{"compound": "AgCuF3", "space_group": "Pnma", "method": "r2SCAN meta-GGA", "mass per unit volume [g/cm³]": 6.08, "ΔE vs. competing phases [meV/atom]": -4, "cohesive energy per atom [eV/atom]": 3.46}
{"compound": "gadolinium dichloride (GdCl2)", "space_group": "P-3m1", "method": "r2SCAN+rVV10", "E_f [eV/atom]": -2.43}
{"compound": "CuCsS", "space_group": "Cmcm", "method": "r2SCAN+rVV10", "mass per unit volume [g/cm³]": 3.88, "ΔE vs. competing phases [meV/atom]": -30, "cohesive energy per atom [eV/atom]": 3.55}
{"compound": "Li7Ni2Cl11", "space_group": "C2/m", "method": "r2SCAN+U", "remark": "the magnetic order is undecided", "largest local moment [Bohr magnetons]": 1.68, "saturation magnetisation μ_0M_s [T]": 0.12, "min(E_non-FM) − EFM [meV per magnetic atom]": 0.0}
{"compound": "ordered GaSb0.5As0.5", "space_group": "I-42d", "method": "HSE06 hybrid DFT", "calculated minimum direct energy gap [eV]": 1.07, "experimental value": "GaSb0.5As0.5 (alloy, F-43m): band gap = 0.81 eV"}
{"compound": "Ag3F8", "space_group": "P-1", "method": "r2SCAN meta-GGA", "mass per unit volume [g/cm³]": 4.75, "ΔE vs. competing phases [meV/atom]": 11, "cohesive energy per atom [eV/atom]": 2.63}
{"compound": "magnesium metaborate (MgB2O4)", "space_group": "P21/c", "method": "PBE0", "calculated minimum direct energy gap [eV]": 7.92, "mass per unit volume [g/cm³]": 2.76}
{"compound": "U2CoO6", "space_group": "P321", "method": "r2SCAN+U", "modulus of rigidity (G) [GPa]": 57, "Young's modulus [GPa]": 153}
{"compound": "Fe2EuSi2", "space_group": "I4/mmm", "method": "r2SCAN meta-GGA", "modulus of rigidity (G) [GPa]": 60, "Young's modulus [GPa]": 150}
{"compound": "Ag4KBr5", "space_group": "I-4", "method": "r2SCAN meta-GGA", "mass per unit volume [g/cm³]": 4.35, "ΔE vs. competing phases [meV/atom]": 51, "cohesive energy per atom [eV/atom]": 2.61}
{"compound": "Ru2LaK2O7", "space_group": "I4/mmm", "method": "r2SCAN meta-GGA", "mass per unit volume [g/cm³]": 5.37, "cohesive energy per atom [eV/atom]": 5.12, "total DOS at the Fermi energy [per eV per atom]": 0.11}
{"compound": "calcium metavanadate (CaV2O6)", "space_group": "C2/m", "method": "r2SCAN meta-GGA", "calculated minimum direct energy gap [eV]": 3.05}
{"compound": "KCr3O8", "space_group": "C2/m", "method": "HSE06 hybrid DFT", "decrease in HSE06 Eg on switching to the FM configuration [eV]": 0.33, "HSE06 band gap Eg for ferromagnetic ordering [eV]": 2.80}
{"compound": "hexagonal lanthanum chloride", "method": "r2SCAN meta-GGA", "mass per unit volume [g/cm³]": 3.77, "ΔE vs. competing phases [meV/atom]": -450, "cohesive energy per atom [eV/atom]": 4.75, "experimental value": "density = 3.79 g/cm³ (hexagonal), cohesive energy = 4.84 eV per atom (heats of formation)"}
{"compound": "CrRbCl3", "space_group": "C2/c", "method": "DFT (PBE)", "largest local moment [Bohr magnetons]": 3.30, "saturation magnetisation μ_0M_s [T]": 0.00, "min(E_non-FM) − EFM [meV per magnetic atom]": -51}
{"compound": "Hg2NaCsS3", "space_group": "Pmm2", "method": "r2SCAN+rVV10", "V/N [Å³ per atom]": 27.0}
{"compound": "Mn4Li5N6", "space_group": "Cm", "method": "r2SCAN meta-GGA", "E_f [eV/atom]": -0.55}
{"compound": "MoTiTe4", "space_group": "Pmma", "method": "r2SCAN+rVV10", "V/N [Å³ per atom]": 26.0}
{"compound": "U2O2Cl5", "space_group": "C2/m", "method": "r2SCAN meta-GGA", "V/N [Å³ per atom]": 27.1}
{"compound": "SnRa2Br3Cl3", "space_group": "Pnma", "method": "HSEsol", "V/N [Å³ per atom]": 31.1}
{"compound": "PtBiTeCl", "space_group": "Pca21", "method": "r2SCAN+rVV10", "mass per unit volume [g/cm³]": 8.94, "ΔE vs. competing phases [meV/atom]": 146, "cohesive energy per atom [eV/atom]": 3.63}
{"compound": "zinc silicate-III", "method": "HSE06 hybrid DFT", "total magnetic moment per atom [μB per atom]": 0.00}
{"compound": "Hg5Na6O8", "space_group": "C2/m", "method": "r2SCAN meta-GGA", "V/N [Å³ per atom]": 16.0}
{"compound": "Ni2ZnAl", "space_group": "Fm-3m", "method": "r2SCAN meta-GGA", "total magnetic moment per atom [μB per atom]": 0.00}